## V6MnGa in Pm-3
r2SCAN, Reuss's bound at 300 K results
Reuss bulk modulus K<sub>R</sub> at 300 K (r2SCAN): 159.7 GPa

## MnP-type PdSi in Pnma, No. 62
r2SCAN, Reuss's bound at 300 K results
Reuss bulk modulus K<sub>R</sub> at 300 K (r2SCAN): 153.8 GPa